an optimally tuned hybrid with spin-orbit coupling predicts that monoclinic GaTe (C2/m) (at the r2SCAN+rVV10 geometry) has a calculated band gap of 1.8 eV. In experiments on it, the band gap is 1.66 eV (layered, 300 K).

DD-RSH-CAM with spin-orbit coupling predicts that orthorhombic BaLa2In2Se7 (Pbam) (at the r2SCAN+rVV10 geometry) has a calculated min. direct gap of 1.68 eV.